Calculated properties

[r2SCAN+rVV10] BiCsP2S6 in P2_1, #4: mean atoms-in-molecules (AIM) basin volume for Cs = 36.7 Å^3, mean atoms-in-molecules (AIM) basin volume for Bi = 22.5 Å^3, mean atoms-in-molecules (AIM) basin volume for P = 11.0 Å^3, mean atoms-in-molecules (AIM) basin volume for S = 30.1 Å^3
[r²SCAN] Co5Fe in P-3m1, #164: mean atoms-in-molecules (AIM) basin volume for Fe = 10.7 Å^3, mean atoms-in-molecules (AIM) basin volume for Co = 11.2 Å^3